First-principles data

Compound  Space group  System  Theory  Volume [Å³/atom]
Hf2Te6Ti  No. 164  +2% biaxial strain in the (0001) plane  r²SCAN+D3(BJ)  30.2